First-principles data

compound & space group & theory & remark & highest Γ-point phonon frequency [cm^-1] \\
\hline
BiAgSr & P63mc & SevenNet-0 (machine-learned potential) & without LO-TO splitting & 96 \\